Simulation summary

## α-cristobalite SiO2(101) with 4.9 single silanols per nm², reaction O-Hf(OMe)3* + H2O → O-Hf(OH)(OMe)2* + MeOH (co-reactant's ligand exchange; following O-H* + Hf(OMe)4 → O-Hf(OMe)3* + MeOH; the grafted Hf is bonded to one O and one OH of the surface), 1.63 nm² cell
r2SCAN+rVV10 results
zero-point energy correction to the activation energy from the adsorbed state: -0.10 eV
zero-point correction to ETS, with the separated reactants as the zero of energy: 0.00 eV
ΔE_ZPE of adsorption, prior to reaction: 0.10 eV
ZPE(separated products) − ZPE(separated reactants): 0.05 eV

## Si(110) surface with its remaining dangling bonds terminated by H, reaction SiH2Cl* + H* → SiH2* + HCl(g) (elimination from an adsorbed fragment; the group's Cl leaves with the other site's H, and its Si atom bonds to that site) at two bonded surface atoms (Si-SiH2Cl and Si-H), surface cell area 1.25 nm²
r2SCAN+rVV10 results
change in activation barrier due to zero-point energy: -0.11 eV
zero-point correction to ΔE_rxn, to the separated products: -0.09 eV

## H-terminated Si(001)-(2×1), reaction GeH2(g) + H* → GeH3* (insertion in a surface bond) at a surface Ge atom next to Ge, surface cell area 2.36 nm²
r2SCAN+rVV10 results
zero-point energy correction to the activation energy from the adsorbed state: -0.03 eV
zero-point correction to ETS, with the separated reactants as the zero of energy: 0.06 eV
ΔE_ZPE of adsorption, prior to reaction: 0.09 eV
zero-point energy correction to the reaction energy from the separated reactants to the product: 0.14 eV